First-principles data

Within harmonic transition-state theory on optB88-vdW//rev-vdW-DF2, the reaction Rh(MeCp)(chd)* + O* → Rh(cyclo[CH2CHCHCHCHCH])(MeCp)* + OH* on Rh(211) (chd: 1,3-cyclohexadiene) (remark: the same calculation in rev-vdW-DF2 missed its lab check on barriers; a bond is so stretched that an adsorbate may be little more than its pieces) is found to have a log10 of the backward rate constant in s⁻¹ (300 °C, per site at unit coverages) of -14.3.

The band of the O-H stretch of hydrogen-bonded OH bonded to Si (the higher in wavenumber of 2 such; one mode per cell) at the reacting site after the step O-H* + HfCp(NMe2)3 → O-Hf(C5H5)(NMe2)2* + HNMe2 on Q³ α-cristobalite SiO2(101) surface (4.9 SiOH nm⁻²) (supercell cross-section 1.6 nm²) was studied in rev-vdW-DF2 (remark: not checked against measurements; the product may have lower forms), where its infrared intensity (per cell, field normal to the surface) equals 17 km/mol.

the fragmentation of gaseous Fe(O2CH) into Fe⁻ and O2CH upon electron attachment was studied in CCSD(T)//ωB97X-D3(BJ) (remark: not checked against measurements; a ground state's spin is unsure), where its thermochemical threshold energy at 0 K equals 4.01 eV.

a shorted capacitor of polar (Pca21) HfO2 (111) between Si-ended CoSi2(111) electrodes (6 cation planes thick, fluorite-type CoSi2 strained to fit the film, abrupt single-domain model, polarization counted from cubic fluorite, at the interface that the polarization points toward) was studied in r2SCAN+rVV10 (remark: not checked against measurements; the electrode is strained by up to 5.3%), where its areal density of contacts from the film's Hf to the electrode's Co equals 8.9 per nm², its shortest length of contacts from the film's Hf to the electrode's Co equals 3.08 Å and its mean length of contacts from the film's Hf to the electrode's Co equals 3.34 Å.

CHCHCHCCCHO adsorbed on Mo(110) was studied in optB88-vdW//rev-vdW-DF2 (remark: the same calculation in rev-vdW-DF2 missed its lab check), where its formation energy (against CH4(g), H2O(g) and H2(g)) equals 4.23 eV.

Within r2SCAN-D4//ωB97X-D3(BJ), the gas-phase dissociative ionization e⁻ + AlMe(OMe) → Al(OMe)⁺ + CH3 + 2 e⁻ (remark: not checked against measurements) is found to have a thermochemical threshold energy at 0 K of 9.98 eV.

Within r2SCAN+rVV10 on rescaled r2SCAN geometries, N_i in palladium (Fm-3m, no. 225) (alternative low-energy site, N coordinated by 6 Pd, 1.96 Å from the nearest ideal Pd position) (remark: not checked against measurements; run without spin, though r2SCAN would give the crystal moments) is found to have a relative energy (above r2SCAN's most stable site, which has N next to 4 Pd; without zero-point energy) of -0.02 eV.

Within PBEsol (partly with r2SCAN force constants) + T-matrix and Boltzmann transport, B_Ge in germanium (q = -1, n_def = 1 × 10²⁰ cm⁻³, no scattering by free carriers) (remark: the same calculation in r2SCAN missed its lab check on dopants that give free carriers; from a small supercell, whose images affect the defect strongly; the host's gap nearly or wholly closes in this functional) is found to have a mean phonon-defect scattering rate from the mass change alone (0.5 THz) of 0.0098 ns⁻¹, a mean phonon-defect scattering rate from the mass change alone (1 THz) of 0.16 ns⁻¹, a mean phonon-defect scattering rate from the mass change alone (1.5 THz) of 1.1 ns⁻¹, a mean phonon-defect scattering rate from the mass change alone (2 THz) of 6.1 ns⁻¹, a mean phonon-defect scattering rate from the mass change alone (3 THz) of 32 ns⁻¹ and a mean phonon-defect scattering rate from the mass change alone (4 THz) of 8.5 ns⁻¹.

Sn on Ti's site in anatase TiO2 (I41/amd) (charge +1, spin 1/2, about C2v symmetry, nucleus: O with 2 Ti at 2.13 Å and 1 Sn at 2.19 Å, with the most spin) was studied in HSE06, where its isotropic ¹⁷O hyperfine coupling a equals -49.8 MHz, its axial ¹⁷O hyperfine coupling b (A∥ = a + 2b) equals -129 MHz, its quadrupole coupling eQVzz/h of ¹⁷O equals -13.5 MHz, its field-gradient asymmetry η equals 0.02, its net spin on the atom (in its Voronoi cell) equals 0.876 electrons and its net s spin on the atom (in its PAW sphere) equals 0.013 electrons.

W_Zr in zirconium disilicide (Cmcm, no. 63) was studied in PBEsol (remark: not checked against measurements), where its formation energy relative to that of W's most stable site (extreme Zr-rich limit, where a native defect costs no energy) equals 1.34 eV, its formation energy relative to that of W's most stable site (extreme Si-rich limit, where a native defect costs no energy) equals 0.00 eV and its formation energy relative to that of W's most stable site (chemical potentials midway between their two extremes) equals 0.00 eV.

Within r2SCAN on r2SCAN+rVV10 geometries, an O atom (bonded to 2 O, and to Ir of the surface) of intact adsorbed O3 on bare Ir(111) slab (surface coverage 0.98 nm⁻²) (remark: at best metastable, as a reacted form is lower) is found to have a Bader charge of O (ground state) of -0.10 e, a Bader charge of O (with the core hole, counting its charge) of -0.10 e and an adsorbate's gain of Bader electrons with the core hole (which overstates the charge transfer) of 0.84.

Within B2GP-PLYP-D3(BJ)//ωB97X-D3(BJ), gaseous GeMe3Br (name: bromotrimethylgermane) (remark: not checked against measurements) is found to have a vertical ionization energy of 9.80 eV and an adiabatic ionization energy of 9.42 eV.

a P42/nmc-phase Hf0.5Zr0.5O2(100) slab between two Ti-terminated TiN(111) contacts held at the same potential (8 cation planes thick, ordered alloy, clamped to the polar phase's lattice, pseudocubic indices, fourfold axis in the plane along the polar phase's long axis, rock-salt TiN strained to fit the film, abrupt single-domain model, at the narrower of its two interfaces) was studied in r2SCAN+rVV10 (remark: not checked against measurements), where its areal density of contacts from the film's Hf to the electrode's Ti equals 11.4 per nm², its shortest length of contacts from the film's Hf to the electrode's Ti equals 2.88 Å and its mean length of contacts from the film's Hf to the electrode's Ti equals 3.22 Å.

Within r2SCAN on r2SCAN+rVV10 geometries, a C atom (in C5H9O2; bonded to H, O and 2 C) of reacted acetylacetone (enol) (turned into C5H9O2 (with H from the slab, on Si)) on Si(111) surface with each outermost Si atom capped by one H atom (surface coverage 0.87 nm⁻²) (remark: other products may be lower) is found to have a Bader charge of C (ground state) of 0.51 e, a Bader charge of C (with the core hole, counting its charge) of -0.61 e and an adsorbate's gain of Bader electrons with the core hole (which overstates the charge transfer) of 0.17.

The reaction Ru(dmbd)(CO)3 → Ru(dmbd)(CO)2* + CO* (Ru(dmbd)(CO)3 = tricarbonyl(2,3-dimethylbutadiene)ruthenium) at a full inhibitor layer of butanethiol (bound by BuSH → C4H9S* + ½ H2; 5.6 per nm²) on clean TiN(100) (cell footprint 1.78 nm², gas pressure set to 10 Pa) was studied in transition-state theory on rev-vdW-DF2//r2SCAN+rVV10 (remark: not checked against measurements; from a constrained structure, not a true saddle; its electronic state is in doubt; the inhibitors move aside, over an unknown barrier; the reference layer relaxed to a lower form; with estimated vibrations), where its log10 of the rate constant of the reaction from the adsorbed state in s⁻¹ (250 °C) equals -49.8.

Within r2SCAN+rVV10, Zn-Si co-doped wurtzite AlN with 12.5% Zn and 12.5% Si on the cation sites (fully relaxed Al36Zn6Si6N48 supercell, one special quasi-random structure) (remark: not checked against measurements) is found to have a lattice constant a of 3.100 Å and a lattice constant c of 4.994 Å.

Within ωB97M-V/C-PCM//B3LYP-D4, acid attack by aqueous H3O⁺ on the silicon nitride model cluster SiF3-NH2 with hydrolysis of its Si–N bond (extra explicit waters: 3, etchant: 1 M, mechanism: associative) (remark: this method missed its lab check; probably too high, as the hydronium must stay beside the bond) is found to have a Gibbs energy of the product complex relative to the separated reactants (25 °C) of -54.6 kJ/mol.

Within r2SCAN+rVV10, Pca2₁ HfO2 with 12.5% Ti on the cation sites (stress-free, one Hf28Ti4O64 SQS, monodomain, 1 = long axis, 3 = polarization direction with fluorite as the nonpolar reference) (remark: not checked against measurements; functionals disagree widely) is found to have a piezoelectric constant d33 of -2.6 pm/V and a piezoelectric constant d33,f of a clamped film (along c) of -4.80 pm/V.

Within r2SCAN+rVV10, the reaction Cl* + H* → HCl(g) (recombinative desorption) at neighbouring atoms of two dimers in one row (Si-Cl and Si-H) on H-terminated Si(001)-(2×1) apart from the reaction site, with one Sn atom in the nearest equivalent top-layer site not bonded to the reaction site (periodic surface cell, 2.36 nm²) is found to have a zero-point correction to the reaction energy (to the separated products) of -0.08 eV.

Within r2SCAN+rVV10, Pca2₁ Hf0.5Zr0.5O2 with 6.25% Lu on cation sites, compensated by vacancies on 1.56% of O sites (coherently strained (111) film, +2% biaxial, disorder represented by one Hf15Zr15Lu2O63 quasirandom cell, single ferroelectric domain, 1-axis long, 3-axis parallel to the fluorite-referenced polarization) (remark: not checked against measurements) is found to have a piezoelectric constant d33,f of a clamped film (along its normal) of 0.26 pm/V.

Within r²SCAN, a Zn atom (bonded to 4 O; 2.37 Å from the defect) at interstitial H (charge -1; as a hydroxyl; nearest metals Zn at 2.3 Å, Zn at 2.4 Å, Ga at 2.5 Å, Ga at 2.6 Å and In at 2.6 Å) in amorphous InGaZnO_x (In/Ga/Zn molar ratio 3/1/1) (remark: such values missed their lab check; a learned potential made the glass; it may ionize in a larger cell; metals trap two of the electrons, and in HSE06 such forms are almost never as stable as charge +1) is found to have a quadrupole coupling C_Q of ⁶⁷Zn of 32.9 MHz and a field-gradient asymmetry η of 0.32.

The reaction [C2H3O2]* + Mo(CO)6 → [C2H3O2]Mo(CO)5* + CO at a full inhibitor layer of acetic acid (bound by AcOH + OH* → C2H3O2* + H2O; 5.4 per nm²), less one molecule per cell, on OH-terminated amorphous Al2O3 (7.2 OH nm⁻²) (cell footprint 1.11 nm², gas pressure set to 10 Pa) was studied in transition-state theory on r2SCAN+rVV10 (remark: not checked against measurements; one patch of a glass that a learned potential made; the reference layer relaxed to a lower form; the slab has a lower form; with estimated vibrations), where its log10 of the net rate per site in s⁻¹, ignoring competing reactions (150 °C) equals -7.2, its log10 of the net rate per site in s⁻¹, ignoring competing reactions (250 °C) equals -5.9 and its log10 of the net rate per site in s⁻¹, ignoring competing reactions (350 °C) equals -5.0.

Within PBEsol, Pca2₁ ZrO2 with 3.12% Ca on cation sites, compensated by vacancies on 1.56% of O sites (coherently strained (111) film, -1% biaxial, disorder represented by one Zr31CaO63 quasirandom cell, single ferroelectric domain, 1-axis long, 3-axis parallel to the fluorite-referenced polarization) (remark: not checked against measurements) is found to have an elastic constant C11 of 372 GPa, an elastic constant C22 of 368 GPa, an elastic constant C33 of 360 GPa, an elastic constant C23 of 127 GPa, an elastic constant C13 of 124 GPa and an elastic constant C12 of 156 GPa.

gaseous BCl(NMe3) (name: chloro(trimethylamine)boron) was studied in ωB97M-V without VV10//ωB97X-D3(BJ) (remark: not checked against measurements), where its mean static electronic polarizability equals 13.0 Å³.